Te3SeO8 (P-1), sulfur incorporated on the oxygen sublattice, atomic position 2i: 0.32, 0.36, 0.07
functional: r2SCAN+rVV10 with HSE06 band edges
remark: further charges may be stable
emission FWHM at room temperature for hole capture in charge state -2: 0.54 eV

Ba(N3)2 (P21/m), carbon incorporated on the nitrogen sublattice, crystallographic site 2e, x/a = 0.35, y/b = 0.25, z/c = 0.89
functional: r2SCAN with HSE06 band edges
luminescence band width at room temperature for capture of an electron by the defect with charge 0: 0.56 eV